{"compound": "Li2HgBr4", "space_group": "I-4", "method": "HSEsol", "mean atomic volume [Å³/atom]": 28.4}